DFT results

## m-HfO$_2$ (space group P21/c) with substitutional La at 6.25% and Sc at 6.25% of cation sites plus charge-compensating vacancies at 3.12% of O sites, fully relaxed, single Hf$_{28}$La$_2$Sc$_2$O$_{62}$ SQS
HSE06 on r²SCAN+rVV10 geometries results
remark: not checked against measurements
total energy difference with respect to the polar Pca2_1 polymorph: -50.8 meV per formula unit

## non-polar orthorhombic (Pbcn) HfO2 with Co on 6.25% of the cation sites and compensating vacancies on 3.12% of the O sites, stress-free, one quasi-random Hf30Co2O62 cell
GGA-PBEsol results
remark: not checked against measurements
total energy difference with respect to the polar Pca2_1 polymorph: 85.4 meV per formula unit

## Be-doped monoclinic Hf$_{0.5}$Zr$_{0.5}$O$_2$ (P21/c) with Be on 6.25% of cation sites and charge-compensating vacancies on 3.12% of O sites, fully relaxed, single Hf$_{15}$Zr$_{15}$Be$_2$O$_{62}$ SQS
GGA-PBEsol results
remark: not checked against measurements
total energy difference with respect to the polar Pca2_1 polymorph: -50.5 meV per formula unit

## antipolar HfO$_2$ (orthorhombic, Pbca, No. 61) with an overall Zr cation-site occupancy of 75% and dopants filling consecutive cation planes in sequence parallel to the polar phase's ac plane, fully relaxed Zr$_{24}$Hf$_8$O$_{64}$ supercell
DFT-LDA results
remark: not checked against measurements
total energy difference with respect to the polar Pca2_1 polymorph: -14.5 meV per formula unit

## monoclinic (P21/c) HfO2 with Al on 6.25% of the cation sites and Ta on 6.25% of the cation sites, stress-free, one quasi-random Hf28Al2Ta2O64 cell
r²SCAN results
remark: not checked against measurements
total energy difference with respect to the polar Pca2_1 polymorph: -62.5 meV per formula unit

## lanthanum- and scandium-doped HfO$_2$ in the nonpolar Pbcn o-phase (3.12% and 3.12% of cation sites, respectively) with a compensating oxygen deficiency of 1.56% of the O sites, fully relaxed, single Hf$_{30}$LaScO$_{63}$ SQS
GGA-PBEsol results
remark: not checked against measurements
total energy difference with respect to the polar Pca2_1 polymorph: 70.8 meV per formula unit

## Gd-doped tetragonal (P42/nmc) ZrO$_2$ with Gd on 6.25% of cation sites and compensating vacancies on 1.56% of O sites, fully relaxed, single Zr$_{30}$Gd$_2$O$_{63}$ SQS
DFT-LDA results
remark: the same calculation in r2SCAN+rVV10 missed its lab check
total energy difference with respect to the polar Pca2_1 polymorph: -22.9 meV per formula unit

## non-polar Pbcn phase of Hf$_{0.5}$Zr$_{0.5}$O$_2$ with 12.5% of the cations replaced by Sc and 12.5% by Ta, fully relaxed, single Hf$_{12}$Zr$_{12}$Sc$_4$Ta$_4$O$_{64}$ SQS
GGA-PBEsol results
remark: not checked against measurements
total energy difference with respect to the polar Pca2_1 polymorph: 52.1 meV per formula unit

## Be:HfO$_2$ in the antipolar Pbca phase, 9.38 cation% Be, with compensating V_O on 4.69% of O sites, fully relaxed, single Hf$_{29}$Be$_3$O$_{61}$ SQS
HSE06 on r²SCAN+rVV10 geometries results
remark: not checked against measurements; the polar phase is strongly distorted; a more distorted form of the stress-free polar phase is lower
total energy difference with respect to the polar Pca2_1 polymorph: -9.8 meV per formula unit

## monoclinic (P21/c) ZrO2 with La on 12.5% of the cation sites and F on 6.25% of the anion sites, stress-free, one quasi-random Zr28La4O60F4 cell
r²SCAN+rVV10 results
remark: not checked against measurements
total energy difference with respect to the polar Pca2_1 polymorph: -11.9 meV per formula unit

## antipolar Pbca polymorph of HfO$_2$ co-substituted with aluminum (12.5% of metal sites) and cerium (6.25% of metal sites) and compensated by oxygen vacancies (3.12% of oxygen sites), fully relaxed, single Hf$_{26}$Al$_4$Ce$_2$O$_{62}$ SQS
GGA-PBEsol results
remark: not checked against measurements
total energy difference with respect to the polar Pca2_1 polymorph: -9.7 meV per formula unit

## monoclinic (P21/c) HfO2 with Pb on 3.12% of the cation sites and compensating vacancies on 1.56% of the O sites, stress-free, one quasi-random Hf31PbO63 cell
HSE06 on r²SCAN+rVV10 geometries results
remark: not checked against measurements
total energy difference with respect to the polar Pca2_1 polymorph: -52.1 meV per formula unit